Calculated properties

Experiment gives MgCr2O4 (spinel, Fd-3m) a bulk modulus of 189 GPa. When magnesium chromite in I4₁/amd is calculated with r2SCAN meta-GGA, the bulk modulus B is 188 GPa.
We ran DFT-LDA on Pb₂TiSnO₆ in P4mm (+2% [110] uniaxial strain) and found that its theoretical smallest direct gap is 2.187 eV.
When ZrAl in P4/mmm is calculated with DFT (PBEsol), the bulk modulus B is 110 GPa.
We ran DFT (PBEsol) on ordered Ge₀.₅Si₀.₅O₂ in P2₁/c (+2.25% [001] uniaxial strain) and found that its harmonic mean of the directional hole effective masses is 1.324 m_0, its E_strained − E_unstrained is 4.095 meV per atom and its uniaxial stress σ (positive in tension) is 7.106 GPa.